Simulation summary

Compound & System & Functional & Remark & Calculated band gap (counting any defect levels) [eV] \\
\hline
O-deficient t-HfO2 (P42/nmc) with 1.56% of O sites vacant and uncompensated & epitaxially constrained to the polar phase's -2% biaxially strained (001) plane, in its own most stable orientation, Hf32O63 cell & HSE06 on r2SCAN+rVV10 geometries & not checked against measurements & 2.63 \\
wurtzite AlN with 25% Sc on the cation sublattice & (0001) thin film under -3% biaxial strain, one quasirandom Al36Sc12N48 supercell & PBEsol & the same calculation in HSE06 missed its lab check & 3.61 \\
ZrO2:Ge (6.25 cat%) in the monoclinic P21/c phase & zero external stress, random alloy modelled by one Zr30Ge2O64 SQS & HSE06 & not checked against measurements & 5.28 \\
antipolar o-ZrO2 (Pbca) with 12.5% of cation sites occupied by Sc and 12.5% by Nb & zero external stress, random alloy modelled by one Zr24Sc4Nb4O64 SQS & HSE06 on r2SCAN+rVV10 geometries & not checked against measurements & 4.54 \\